DFT results

r2SCAN+rVV10//rev-vdW-DF2 predicts that Rh(cyclo[CCHCHCHCH])(CO)2 adsorbed on Si-terminated MnP-type RhSi(011) (axes b < a < c) (remark: the same calculation in rev-vdW-DF2 missed its lab check) has a formation energy (against Rh(s), CH4(g), H2O(g) and H2(g)) of 9.13 eV.
r²SCAN gives interstitial Mn diffusion in 4H-carborundum (path: the lowest for long-range travel within one plane, charge +2) (remark: the supercell may bias an open shell's anisotropy; not checked against measurements) a slope of the migration barrier with tensile biaxial strain in the (001) plane of 63 meV/%, a slope of the migration barrier with tensile strain under uniaxial stress along [100] (minimum over orientations) of 9 meV/% and a slope of the migration barrier with tensile strain under uniaxial stress along [100] (maximum over orientations) of 51 meV/%.
scalar-relativistic CCSD(T) predicts that a free pair of neutral lithium and carbon atoms (lowest-lying state found, measured from the free-atom dissociation limit) (remark: not checked against measurements) has an interaction energy (0.6 Å apart) of 36.42 eV, an interaction energy (0.7 Å apart) of 23.50 eV, an interaction energy (0.8 Å apart) of 16.01 eV, an interaction energy (0.9 Å apart) of 11.03 eV, an interaction energy (1 Å apart) of 7.404 eV and an interaction energy (1.1 Å apart) of 4.729 eV.
CCSD(T)//ωB97X-D3(BJ) predicts that gaseous SiMe2(NC4H8) (name: dimethyl(pyrrolidino)silicon) (remark: not checked against measurements) has a vertical ionization energy of 6.33 eV, an adiabatic ionization energy of 5.30 eV, a vertical electron affinity of 0.33 eV, an adiabatic electron affinity of 0.92 eV and an anion vertical detachment energy of 1.66 eV.
HSE06 on r2SCAN geometries gives a Ga atom (bonded to 4 O and 1 H; to 5 O without the defect; 1.85 Å from the defect) at an O vacancy holding two H (charge +2; as one H on metal and a hydroxyl; the missing O was bonded to 1 Ga and 3 Zn; nearest metals Ga at 1.9 Å, Zn at 1.9 Å, Zn at 2.1 Å, Zn at 2.8 Å and Zn at 3.3 Å) in non-crystalline Ga-Zn oxide of metal composition Ga:Zn = 1:2 (remark: such values missed their lab check; a learned potential made the glass) a quadrupole coupling C_Q of ⁷¹Ga of 14.7 MHz.
r2SCAN on HSE06 geometries predicts that the O_i–C_N center in β-trisilicon tetranitride (charge 0, spin 1/2, on the N site with 3 Si at a mean 1.74 Å, about Cs symmetry, nucleus: Si with 4 N at 1.73 to 1.74 Å, 4.81 Å from the atom with the most spin, mean of 2 alike) (remark: the isotropic part lacks core polarization) has an isotropic ²⁹Si hyperfine coupling a of -5.73 MHz and an axial ²⁹Si hyperfine coupling b (A∥ = a + 2b) of -0.66 MHz.
a collision-limit estimate on PBE0-D3(BJ) gives the gas-phase reaction CHCl3 → CCl3 + H (remark: not checked against measurements) a log10 of an upper bound on the high-pressure rate constant in s⁻¹ (200 °C) of -23.8, a log10 of an upper bound on the high-pressure rate constant in s⁻¹ (300 °C) of -16.7 and a log10 of an upper bound on the high-pressure rate constant in s⁻¹ (400 °C) of -11.6.
r2SCAN+rVV10 gives a surface O atom (bonded to H and Hf, and to Si of the adsorbate; donating an H bond to O; 0.1 Å below the adsorbate-free surface's top heavy atom) beside intact adsorbed Si2Cl6 on hydroxyl-covered monoclinic HfO2(-111) with OH densities of 2.3 nm⁻² (terminal) and 2.3 nm⁻² (bridging) (coverage 0.76 × 10¹⁴ cm⁻²) (remark: partly dissociated, with a bond stretched by over 18%; at best metastable, as a reacted form is lower) a bond length O-H of 0.97 Å, a bond length O-Hf of 2.33 Å, a bond length O-Si (to the adsorbate) of 1.72 Å and a hydrogen-bond length from H to its acceptor (donated to O) of 1.99 Å.